First-principles data

Task: estimate the PBE+U result for MnCo7O12 in P-1.
Answer: heat of formation -1.26 eV per atom